Calculated properties

pair of neutral Si and Ca atoms in vacuum, lowest-energy state found, with respect to the isolated atoms; scalar-relativistic LDA (remark: not checked against measurements); pair interaction energy at an interatomic distance of 0.15 Å: 9921.1 eV; pair interaction energy at an interatomic distance of 0.2 Å: 5687.3 eV; pair interaction energy at an interatomic distance of 0.25 Å: 3585.0 eV; pair interaction energy at an interatomic distance of 0.3 Å: 2451.9 eV; pair interaction energy at an interatomic distance of 0.35 Å: 1744.5 eV; pair interaction energy at an interatomic distance of 0.4 Å: 1230.9 eV
pair of neutral Xe and Hf atoms in vacuum, lowest-energy state found, with respect to the isolated atoms; scalar-relativistic ωB97M-V (remark: not checked against measurements); pair interaction energy at an interatomic distance of 0.9 Å: 476.2 eV; pair interaction energy at an interatomic distance of 1 Å: 309.3 eV; pair interaction energy at an interatomic distance of 1.1 Å: 205.7 eV
pair of neutral Ar and Sr atoms in vacuum, lowest-energy state found, with respect to the isolated atoms; scalar-relativistic LDA (remark: not checked against measurements); pair interaction energy at an interatomic distance of 3.25 Å: 0.047 eV; pair interaction energy at an interatomic distance of 3.5 Å: 0.002 eV; pair interaction energy at an interatomic distance of 3.75 Å: -0.022 eV; pair interaction energy at an interatomic distance of 4 Å: -0.034 eV
pair of neutral Se and Pb atoms in vacuum, lowest-energy state found, with respect to the isolated atoms; scalar-relativistic r2SCAN (remark: not checked against measurements); pair interaction energy at an interatomic distance of 0.8 Å: 629.0 eV; pair interaction energy at an interatomic distance of 0.9 Å: 386.5 eV; pair interaction energy at an interatomic distance of 1 Å: 240.4 eV